First-principles data

Within Boltzmann equation in r2SCAN, monoclinic CaO₈Te₃ in C2/c is found to have a share of the lattice thermal conductivity that is tunnelling between modes at 300 K by the Boltzmann equation in r2SCAN of 9.58 %, a ratio of the best direction's lattice thermal conductivity to the worst's at 300 K by the Boltzmann equation in r2SCAN of 2.16, a lattice thermal conductivity in its worst direction at 300 K by the Boltzmann equation in r2SCAN of 2.67 W/(m K), a mean width of the phonons, as a share of their frequency, at 300 K by the Boltzmann equation in r2SCAN of 1.75 % and a mean lattice thermal conductivity in r2SCAN at 300 K of 4.06 W/(m K).
A (22-43)-oriented surface of rhombohedral Fe₈Mn in R-3 was studied in DFT (r2SCAN), where its work function equals 3.75 eV.
Within Boltzmann equation in the hybrid HSE06, trigonal K₂Pt₃Se₆Sn in P-3m1 (temperature: 300) is found to have a mean lattice thermal conductivity at 300 K by the Boltzmann equation in HSE06 of 1.62 W/(m K), a lattice thermal conductivity in its worst direction at 300 K by the Boltzmann equation in HSE06 of 0.38 W/(m K), a ratio of the best direction's lattice thermal conductivity to the worst's at 300 K by the Boltzmann equation in HSE06 of 5.88, a mean width of the phonons, as a share of their frequency, at 300 K by the Boltzmann equation in HSE06 of 1.79 % and a share of the lattice thermal conductivity that is tunnelling between modes at 300 K by the Boltzmann equation in HSE06 of 6.05 %.
Experiment gives Fe2MgO4 (Fd-3m) a saturation moment per atom of 0.157 μB (spinel). spinel Fe₂MgO₄ was studied in DFT (r2SCAN), where its net moment equals 0.00 μB/atom.
orthorhombic Bi₂SbZr₃ in Cmcm was studied in r2SCAN+rVV10, where its energy of formation equals -0.63 eV/atom.
Within hybrid DFT (HSE06), luzonite-type Ga₃InP₄ in P-43m is found to have a calculated band gap of 2.05 eV.
orthorhombic In₃N₂Y₇ in Cmmm was studied in DFT (r2SCAN), where its shear modulus equals 52 GPa and its Young's modulus equals 128 GPa.
monoclinic NaO₂Ru in C2/m was studied in DFT (r2SCAN), where its density equals 6.02 g/cm³, its energy above competing phases equals 62 meV/atom, its cohesive energy equals 4.57 eV/atom and its states at Fermi level equals 0.11 per eV per atom.
Within r2SCAN+rVV10, a (0001)-oriented surface of trigonal Ba₅Nb₄O₁₅ in P-3m1 is found to have an ionization energy of 5.12 eV.
Within PBE0, trigonal BaBi₂O₆ in P-31m is found to have a static permittivity of 11.2.
trigonal Bi₂Te in P-3m1 was studied in rev-vdW-DF2, where its volume equals 35.2 Å³/atom.
Within hybrid DFT (HSE06), CsGaS2-mC16 in C2/c is found to have a calculated band gap of 4.23 eV.
Within DFT (r2SCAN), orthorhombic FO₆SbTa₂ in Imma is found to have a volume of 14.2 Å³/atom.
rhombohedral C₅Ti₄W in R-3m was studied in r2SCAN with the coupling to phonons, where its Sommerfeld coefficient γ in r2SCAN equals 7.31 mJ/(mol K²).
Within PBEsol against the same mixture relaxed again, Na3BP2 in P21/c (compare: mixture) is found to have an energy in PBEsol above the mixture of its competing phases of 80 meV per atom.
Within strained cells' stresses (r2SCAN+rVV10), 1T-GeS₂ is found to have a longitudinal modulus, as AMSET was given it of 79 GPa.